First-principles data

With ωB97X-D3(BJ), we obtain for the pre-reaction complex for the gas-phase abstraction reaction RhH(CO)₄ + Cl → Rh(CO)₄ + HCl (multiplicity = 2) an entropy with respect to the infinitely separated reactants (298 K, 1 bar) of -80.4 J/(mol K), a bond length d_Rh–Cl of the additional bond between the two reacting species of 2.39 angstrom, a bond order (Mayer) of the additional Rh···Cl bonding interaction between the reactants of 0.78, a total Hirshfeld charge of the reactant 1 fragment of 0.39 e and an integrated spin density on the atoms of reactant 1 of 0.96.